Simulation summary

gas-phase reaction Zr(MeCp)Br3 → Zr(MeCp)Br2 + Br / r2SCAN-D4//PBE0-D3(BJ) (remark: not checked against measurements) / bond strength as the dissociation enthalpy at T = 298 K 394.8 kJ/mol
the gas-phase reaction Ru(CO)4(PH3) → Ru(CO)4 + PH3 / ωB97M-V//PBE0-D3(BJ) (remark: this method missed its lab check) / bond strength as the dissociation enthalpy at T = 298 K 120.9 kJ/mol / G(products) − G(reactants) at 298 K and 1 bar 77 kJ/mol / G(products) − G(reactants) at 500 K and 1 bar 46 kJ/mol / G(products) − G(reactants) at 700 K and 1 bar 16 kJ/mol
gas-phase reaction Lu(NH2)3 → Lu(NH2)2 + NH2 / ωB97M(2)//PBE0-D3(BJ) (remark: not checked against measurements) / bond strength as the dissociation enthalpy at T = 298 K 395.1 kJ/mol
the gas-phase reaction TeH(NiPr2) → TeH + NiPr2 / PBE0-D3(BJ) (remark: not checked against measurements; spin-orbit coupling is treated only roughly) / bond strength as the dissociation enthalpy at T = 298 K 155.2 kJ/mol / entropy of reaction at 298 K and 1 bar 165 J/(mol K)
gas-phase reaction CH2Cl2 → CH2Cl + Cl / ωB97M(2)//PBE0-D3(BJ) / bond strength as the dissociation enthalpy at T = 298 K 330.6 kJ/mol
the gas-phase reaction ZnCl2(AsH3) → ZnCl2 + AsH3 / CCSD(T)//PBE0-D3(BJ) (remark: not checked against measurements) / bond strength as the dissociation enthalpy at T = 298 K 28.6 kJ/mol
gas-phase reaction TiCl4(OH2) → TiCl4 + H2O / ωB97M(2)//PBE0-D3(BJ) (remark: not checked against measurements) / bond strength as the dissociation enthalpy at T = 298 K 30.0 kJ/mol
the gas-phase reaction RuCp(SiH3)(CO)2 → RuCp(CO)2 + SiH3 / ωB97M-V//PBE0-D3(BJ) (remark: not checked against measurements) / bond strength as the dissociation enthalpy at T = 298 K 309.0 kJ/mol / G(products) − G(reactants) at 298 K and 1 bar 258 kJ/mol / G(products) − G(reactants) at 500 K and 1 bar 222 kJ/mol / G(products) − G(reactants) at 700 K and 1 bar 187 kJ/mol
gas-phase reaction BMe2(NHMe) → BMe2 + NHMe / r2SCAN-D4//PBE0-D3(BJ) (remark: not checked against measurements) / bond strength as the dissociation enthalpy at T = 298 K 508.7 kJ/mol
gas-phase reaction TeMe(OSiMe3) → TeMe + OSiMe3 / ωB97M(2)//PBE0-D3(BJ) (remark: not checked against measurements; spin-orbit coupling is treated only roughly) / bond strength as the dissociation enthalpy at T = 298 K 279.1 kJ/mol
gas-phase reaction InPh3 → InPh2 + Ph / ωB97M-V//PBE0-D3(BJ) (remark: not checked against measurements) / bond strength as the dissociation enthalpy at T = 298 K 319.5 kJ/mol / G(products) − G(reactants) at 298 K and 1 bar 259 kJ/mol / G(products) − G(reactants) at 500 K and 1 bar 216 kJ/mol / G(products) − G(reactants) at 700 K and 1 bar 173 kJ/mol
gas-phase reaction IrCp(CO)(PEt3) → IrCp(PEt3) + CO / PBE0-D3(BJ) (remark: not checked against measurements; a species has a lower, rearranged form) / bond strength as the dissociation enthalpy at T = 298 K 321.3 kJ/mol / entropy of reaction at 298 K and 1 bar 183 J/(mol K)